First-principles data

Within r²SCAN+rVV10, Fe2WNa4As4 in I-42m, No. 121 is found to have a density of 5.05 g/cm³ and a cohesive energy of 3.57 eV/atom. Cu2LiP in P-3m1, No. 164 was studied in r2SCAN meta-GGA, where its magnetic moment equals 0.0 μB/atom.